Task: estimate the PBEsol result for interstitial F in zinc-blende GaAs (F-43m) (charge -1).
Answer: separation between the fluorine atom and each of its 4 nearest gallium atoms 2.32 Å, harmonic fluorine–gallium stretch constant for the 4 closest gallium atoms -0.7 eV/Å², separation between the fluorine atom and each of its 6 nearest arsenic atoms 2.91 Å and harmonic fluorine–arsenic stretch constant for the 6 closest arsenic atoms 1.5 eV/Å²

Task: estimate the PBEsol result for the F_O defect in beta-Ga2O3 (O position with three nearest neighbors, two of them Ga on octahedral sites, defect charge +1).
Answer: nearest-neighbor F–Ga distance 1.94 Å, k_stretch(F–Ga) for the nearest Ga 4.9 eV/Å², F–Ga distance (2nd to 3rd nearest Ga atoms) 2.18 Å and radial force constant k_r between F and each of the 2nd to 3rd closest neighbouring Ga atoms -0.3 eV/Å²